First-principles data

CePO [Cmce]
functional: r²SCAN+rVV10
theoretical density: 5.96 g/cm³
energy above the lowest-energy combination of other phases: 73 meV atom⁻¹
cohesion energy: 6.08 eV atom⁻¹
DOS(EF): 0.35 per eV per atom

Y2Au2InBi [I-42d]
functional: DFT-PBE
theoretical density: 9.35 g/cm³
energy above the lowest-energy combination of other phases: 4 meV atom⁻¹
cohesion energy: 4.00 eV atom⁻¹
DOS(EF): 0.054 per eV per atom

HoNiSe [P63/mmc]
functional: DFT (r2SCAN)
theoretical density: 9.45 g/cm³
energy above the lowest-energy combination of other phases: 294 meV atom⁻¹
DOS(EF): 0.44 per eV per atom

Li4MgTe3 [P-43m]
functional: r²SCAN+rVV10
theoretical density: 3.18 g/cm³
energy above the lowest-energy combination of other phases: 331 meV atom⁻¹
cohesion energy: 2.79 eV atom⁻¹

RbNa2FeF6 [Fm-3m]
functional: r²SCAN+U
theoretical density: 2.77 g/cm³
energy above the lowest-energy combination of other phases: 292 meV atom⁻¹

CoAuSb2 [P-3m1]
functional: DFT (r2SCAN)
theoretical density: 10.41 g/cm³
energy above the lowest-energy combination of other phases: 88 meV atom⁻¹
cohesion energy: 3.32 eV atom⁻¹
DOS(EF): 0.51 per eV per atom

K2BaBr6 [P4/mmm], non-spin-polarized
functional: DFT (r2SCAN)
theoretical density: 3.21 g/cm³
cohesion energy: 2.93 eV atom⁻¹

CaMnFeGe2 [I-4m2]
functional: DFT (r2SCAN)
theoretical density: 5.47 g/cm³
energy above the lowest-energy combination of other phases: 54 meV atom⁻¹
cohesion energy: 3.93 eV atom⁻¹
DOS(EF): 0.24 per eV per atom

CsLuS2 [R-3m]
functional: DFT (r2SCAN)
theoretical density: 5.55 g/cm³
energy above the lowest-energy combination of other phases: -65 meV atom⁻¹
cohesion energy: 4.81 eV atom⁻¹

LiCaN [P-62m]
functional: DFT (r2SCAN)
theoretical density: 2.77 g/cm³
energy above the lowest-energy combination of other phases: 73 meV atom⁻¹
cohesion energy: 3.52 eV atom⁻¹

MnInAs [P4/nmm]
functional: DFT (r2SCAN)
theoretical density: 5.70 g/cm³
cohesion energy: 3.05 eV atom⁻¹
DOS(EF): 0.20 per eV per atom

Yb2Ga [Pnma]
functional: DFT (r2SCAN)
theoretical density: 8.88 g/cm³
energy above the lowest-energy combination of other phases: -22 meV atom⁻¹
cohesion energy: 2.78 eV atom⁻¹
DOS(EF): 1.62 per eV per atom

K3Ag3BiSb [R3m]
functional: DFT (r2SCAN)
theoretical density: 5.07 g/cm³
energy above the lowest-energy combination of other phases: 1 meV atom⁻¹
cohesion energy: 2.38 eV atom⁻¹

thallium bismuth selenide [R-3m]
functional: DFT-PBE
theoretical density: 7.69 g/cm³
energy above the lowest-energy combination of other phases: -66 meV atom⁻¹
cohesion energy: 2.89 eV atom⁻¹

Na2MnF5 [P-1]
functional: r²SCAN+U+rVV10
theoretical density: 3.24 g/cm³
energy above the lowest-energy combination of other phases: 32 meV atom⁻¹

NaCdAs [P4/nmm]
functional: DFT-PBE
theoretical density: 4.79 g/cm³
energy above the lowest-energy combination of other phases: 21 meV atom⁻¹
cohesion energy: 1.97 eV atom⁻¹
DOS(EF): 0.00 per eV per atom